Calculated properties

Task: estimate the HSE result for AgInTeSe (Pc).
Answer: Se–neighbour distance averaged over the 4 closest atoms 2.659 Å and Te–neighbour distance averaged over the 4 closest atoms 2.799 Å

Task: estimate the HISS result for the Ca₃Cu₄Ga₄ (100) surface (I4̄3m, no. 217) (film thickness 11.2 Å) (remark: doubtful: it includes the strain energy of another functional's geometry).
Answer: γ_surf 1.26 J m-2

Q: What does r²SCAN give for Au3InGaSb (P21/m)?
A: The shortest interatomic contact is 2.625 Å.

Task: estimate the SevenNet-l3i5 (machine-learned potential) result for a neutral Zr vacancy in ZrSc3N4 (Pm-3m) (32-atom cell, from the pure elements).
Answer: formation enthalpy 4.72 eV

Q: What does GGA-PBEsol give for a neutral P-on-Ga antisite in In3GaP3Sb (Amm2) (32-atom cell, from the pure elements)?
A: The formation enthalpy is 1.97 eV.

Task: estimate the r²SCAN-L result for Ca₂IrPdZn (Imm2, no. 44) (remark: doubtful: it includes the strain energy of another functional's geometry).
Answer: heat of formation -0.60 eV atom⁻¹

Q: What does GGA-PBEsol give for a (10-10) film of Ta2Nb (about 12 Å thick ({211} on the underlying cubic axes), with Zr for the outermost Ta)?
A: The E_vac − E_F is 3.31 eV.

Q: What does vdW-DF2 give for La2AgAuGa4 (Amm2)?
A: The heat of formation is -0.53 eV atom⁻¹.

Q: What does r²SCAN+rVV10 give for a neutral interstitial oxygen atom in ordered Sn₀.₁Ge₀.₃Si₀.₆ (Imm2, no. 44) (30-site supercell, all Δμ = 0 relative to the elemental phases)?
A: The formation enthalpy is -3.12 eV.

Q: What does SevenNet-l3i5 (machine-learned potential) give for Ag₄MgNi₃Pd (Imm2, no. 44)?
A: The bulk modulus B_0 is 120 GPa.

Task: estimate the r²SCAN result for AgPt₅Si (P4/mmm, no. 123).
Answer: density of states within about 0.4 eV of the Fermi energy 0.681 states/eV per atom

Q: What does r²SCAN give for CGaNbTi (P3̄m1, no. 164)?
A: The density of states within about 0.4 eV of the Fermi energy is 0.327 states/eV per atom.

Q: What does r²SCAN give for a slab cut parallel to the (110) plane of InPdPtY (ca. 12 Å thick, outermost indium exchanged for gallium)?
A: The E_vac − E_F is 3.44 eV.

Q: What does r²SCAN+SOC give for a 2D slab of Mo₄S₁₀Ta (Cm, no. 8) (1 monolayer)?
A: The E_vac − E_F is 5.96 eV.

Task: estimate the GGA-PBEsol result for a cobalt substitutional on nickel in BaGe₂NiSn (I4mm, no. 107) (1-in-5 replacement).
Answer: ΔE_sub 0.45 eV

Q: What does MACE-MPA-0 (machine-learned potential) give for Ag₂Au₅In₃ (C2/c, no. 15)?
A: The average volume per atom is 20.2 Å³/atom.